{"formula": "a parallel bilayer of GaSe-type AlS midway between AbbA BccB and AbbA CaaC stacking", "case": "sites lettered from the bottom, anions in capitals", "xc": "HSE06-D3(BJ) on r²SCAN+rVV10 geometries", "remark": "not checked against measurements; sensitive to the layer spacing, which this method didn't relax", "sliding energy measured from the AbbA BccB registry [meV per unit cell]": 15.83}